Formula & Space group & System & Method & Result \\
\hline
Zr2Ir3PtSi4 & P-4m2 & neutral zirconium-on-iridium antisite defect (ZrIr) (4-fold site), 40 atoms/cell & mBEEF & density of states N(E) averaged over approximately E_F ± 0.4 eV 0.350 states/eV per atom \\
MgLaSn2 & I-42m & strontium-for-lanthanum substitution (SrLa) (12-fold site), on 1 of 8 sublattice sites & N12 & density of states N(E) averaged over approximately E_F ± 0.4 eV 0.417 states/eV per atom \\
TiTa2W5 & I4/mmm & - & HSE06 & density of states N(E) averaged over approximately E_F ± 0.4 eV 0.724 states/eV per atom \\
Cs6Sn2Bi5Sb & P1 & - & r2SCAN & density of states N(E) averaged over approximately E_F ± 0.4 eV 0.140 states/eV per atom; mixing enthalpy with respect to Cm Cs3SnSb3 and Cm Cs3SnBi3 4.07 meV/atom \\
Ba2Mg4Sn3Bi & P-4m2 & - & r²SCAN+SOC & density of states N(E) averaged over approximately E_F ± 0.4 eV 0.175 states/eV per atom \\
AsTe2 & P2_1 & bismuth-for-tellurium substitution (BiTe) (site 2 of 4), on 1 of 24 sublattice sites & rVV10 & density of states N(E) averaged over approximately E_F ± 0.4 eV 0.353 states/eV per atom \\
tricobalt tetraselenide & C2/m & - & r²SCAN+SOC & density of states N(E) averaged over approximately E_F ± 0.4 eV 0.408 states/eV per atom; maximum site-projected spin moment 1.918 Bohr magnetons; magnitude of the largest atomic orbital magnetic moment 0.082 Bohr magnetons \\
Ta6TiC7 & R-3m & nitrogen-for-carbon substitution (NC) (site 1 of 4), 14.3% N substitution & HSE06 & density of states N(E) averaged over approximately E_F ± 0.4 eV 0.272 states/eV per atom \\